crystal, case, method, remark, force pulling the departing fragment back (at 173.23 fs) [eV/Å], force pulling the departing fragment back (at 228.42 fs) [eV/Å], force pulling the departing fragment back (at 277.06 fs) [eV/Å], force pulling the departing fragment back (at 323.53 fs) [eV/Å]
"aminated monoclinic HfO2(001), with 3.8 bridging NH2 and 3.8 bridging OH per nm², then modified (NH2 replaced by Cl: 3.8 per nm²)", "recoil ejection of HfCl from the surface, one trajectory at a recoil energy of 14.53 eV, collective outward-normal kick to HfCl including bridging ligands, 5 Hf-O and 1 Cl-Hf surface bonds, Hf 2.26 Å below the highest atom, 1.06 nm² cell, 0 K, departing species defined as the kicked atoms and any ligands hanging on them, excluding any that split off", r²SCAN molecular dynamics, "may be off, as the trajectory didn't conserve energy well", 0.73, -0.89, 0.06, 0.01